DFT results

The (0001) face of trigonal K2BaO2 (P-3m1, trigonal) was studied in r2SCAN+rVV10, where its ionization potential (semilocal DFT) equals 1.49 eV and its EA (semi-local DFT) equals -1.26 eV. Within r2SCAN meta-GGA, the (101) face of monoclinic Y3AlO6 (P21/c, monoclinic) is found to have an ionization potential (semilocal DFT) of 7.30 eV and an EA (semi-local DFT) of 1.89 eV. The (0001) face of trigonal Zn2Ni(BF4)2F6 (P-3, trigonal) was studied in r2SCAN+rVV10, where its ionization potential (semilocal DFT) equals 11.19 eV and its EA (semi-local DFT) equals 9.17 eV. The (01-1) face of triclinic Cs4NbAsS3 (P1, triclinic) was studied in r2SCAN+D3 (remark: about 0.5 eV more on a face of like energy), where its ionization potential (semilocal DFT) equals 2.80 eV and its EA (semi-local DFT) equals 0.81 eV. The (111) face of tetragonal LuBiO4 (P4/nbm, tetragonal) was studied in r2SCAN+rVV10 (remark: a learned potential puts a cut that couldn't be used 0.12 J/m² lower), where its ionization potential (semilocal DFT) equals 7.28 eV and its EA (semi-local DFT) equals 6.32 eV. The (010) face of monoclinic Na2BiTaO6 (P21/c, monoclinic) was studied in r2SCAN+rVV10, where its ionization potential (semilocal DFT) equals 6.71 eV and its EA (semi-local DFT) equals 4.83 eV. The (11-1) face of monoclinic KTb2I7 (C2/m, monoclinic) (against: Si) was studied in r2SCAN+rVV10 (remark: about 0.8 eV less on a face of like energy; 4f levels left out), where its ionization potential (semilocal DFT) equals 5.77 eV and its EA (semi-local DFT) equals 3.45 eV. Within r2SCAN+rVV10, the (001) face of monoclinic LiZn8GaSe2S8 (P21, monoclinic) is found to have an ionization potential (semilocal DFT) of 6.10 eV and an EA (semi-local DFT) of 3.81 eV. The (110) face of half-Heusler LiMgSb (atoms: as cut) was studied in r2SCAN+rVV10, where its ionization potential (semilocal DFT) equals 4.40 eV and its EA (semi-local DFT) equals 2.93 eV. Within r2SCAN+rVV10, the (100) face of monoclinic Pt2Br3F5 (P21, monoclinic) (atoms: as cut) is found to have an ionization potential (semilocal DFT) of 8.24 eV and an EA (semi-local DFT) of 6.95 eV. The (10-1) surface of Sr6TiSi5O18 (C2) was studied in r2SCAN+rVV10, where its ionization potential (semilocal DFT) equals 7.22 eV and its EA (semi-local DFT) equals 2.49 eV. The (001) surface of Ti4V2O13 (C2/m) was studied in r2SCAN+rVV10, where its ionization potential (semilocal DFT) equals 9.16 eV and its EA (semi-local DFT) equals 7.10 eV. The (01-12) face of rhombohedral CaSnF6 (R-3, rhombohedral) (against: CdTe) was studied in r2SCAN+rVV10, where its ionization potential (semilocal DFT) equals 10.66 eV and its EA (semi-local DFT) equals 4.30 eV. Within r2SCAN+rVV10, the (001) face of orthorhombic AlP (Pbca, orthorhombic) (against: water) (remark: about 0.3 eV less on a face of like energy) is found to have an ionization potential (semilocal DFT) of 6.09 eV and an EA (semi-local DFT) of 3.77 eV. Within r2SCAN meta-GGA, the (101) face of monoclinic Rb3LuH6 (P21/c, monoclinic) (remark: about 1.0 eV more on a face of like energy) is found to have an ionization potential (semilocal DFT) of 4.16 eV and an EA (semi-local DFT) of 0.68 eV. The (110) face of tetragonal ZnGaIO6 (P42nm, tetragonal) was studied in r2SCAN+rVV10, where its ionization potential (semilocal DFT) equals 8.80 eV and its EA (semi-local DFT) equals 7.41 eV. Within r2SCAN+rVV10, the (110) face of monoclinic AlWO4 (C2/m, monoclinic) (against: TiO2) is found to have an ionization potential (semilocal DFT) of 5.98 eV and an EA (semi-local DFT) of 4.57 eV. The (20-1) face of monoclinic V2O5·3H2O (C2, monoclinic) was studied in r2SCAN+rVV10, where its ionization potential (semilocal DFT) equals 7.46 eV and its EA (semi-local DFT) equals 7.21 eV. The (001) face of tetragonal Cs2Pb2O3 (I41/a, tetragonal) was studied in r2SCAN meta-GGA, where its ionization potential (semilocal DFT) equals 3.43 eV and its EA (semi-local DFT) equals 0.55 eV. Within r2SCAN meta-GGA, the (11-20) face of rhombohedral SrCa2WO6 (R3, rhombohedral) (against: GaN) (remark: a learned potential puts a cut that couldn't be used 0.24 J/m² lower) is found to have an ionization potential (semilocal DFT) of 6.73 eV and an EA (semi-local DFT) of 2.82 eV. The (111) surface of Cs2TeF6 (Fm-3m) was studied in r2SCAN+rVV10, where its ionization potential (semilocal DFT) equals 5.47 eV and its EA (semi-local DFT) equals 0.96 eV. Within r2SCAN meta-GGA, the (100) face of monoclinic Cs8Pb7SnO12 (P21/m, monoclinic) is found to have an ionization potential (semilocal DFT) of 3.23 eV and an EA (semi-local DFT) of 0.61 eV. The (100) face of monoclinic NiGaF7 (P21/c, monoclinic) was studied in r2SCAN+rVV10 (remark: the crystal distorts in a learned potential), where its ionization potential (semilocal DFT) equals 10.66 eV and its EA (semi-local DFT) equals 10.31 eV. The (001) face of triclinic Bi6CdO4(PO4)4 (P-1, triclinic) (against: InP) was studied in r2SCAN meta-GGA (remark: about 1.3 eV more on a face of like energy), where its ionization potential (semilocal DFT) equals 6.02 eV and its EA (semi-local DFT) equals 1.93 eV. The (001) face of monoclinic Ca2GaTaO6 (P21/c, monoclinic) (against: SiC) was studied in r2SCAN meta-GGA (remark: from the mean of two faces 2.0 eV apart; about 1.8 eV more on a face of like energy), where its ionization potential (semilocal DFT) equals 5.97 eV and its EA (semi-local DFT) equals 1.02 eV. Within r2SCAN+rVV10, the (001) face of orthorhombic BiZnF7 (Imma, orthorhombic) (remark: a learned potential puts a cut that couldn't be used 0.11 J/m² lower) is found to have an ionization potential (semilocal DFT) of 9.33 eV and an EA (semi-local DFT) of 7.74 eV. Within r2SCAN+rVV10, the (100) surface of GaTi2VO8 (Pmma) is found to have an ionization potential (semilocal DFT) of 7.63 eV and an EA (semi-local DFT) of 5.86 eV. The (010) face of orthorhombic WO(PO4)F (Cmcm, orthorhombic) was studied in r2SCAN+rVV10, where its ionization potential (semilocal DFT) equals 9.65 eV and its EA (semi-local DFT) equals 6.21 eV. Within r2SCAN+rVV10, the (010) face of orthorhombic CsMgScSe2S (Cmcm, orthorhombic) is found to have an ionization potential (semilocal DFT) of 3.40 eV and an EA (semi-local DFT) of 1.21 eV. The (0001) face of trigonal Dy6H8O3Cl4 (P3m1, trigonal) (against: GaAs) was studied in r2SCAN+rVV10 (remark: from the mean of two unlike faces; 4f levels left out), where its ionization potential (semilocal DFT) equals 5.80 eV and its EA (semi-local DFT) equals 4.31 eV.